HSE06 run on Zr2Co2Ge2C [C2/m] finished: calculated E_gap = 0.00 eV
r2SCAN run on cubic ZnPdRhMn [#216] (remark: metallic, and in good metals electrons carry most of the heat) finished: bulk modulus divided by modulus of rigidity = 2.51, longitudinal sound velocity = 5.13 km s⁻¹, shear sound velocity = 2.61 km s⁻¹, Debye velocity = 2.93 km s⁻¹, Debye temperature (ΘD) = 362 K, minimum lattice thermal conductivity = 0.99 W/m-K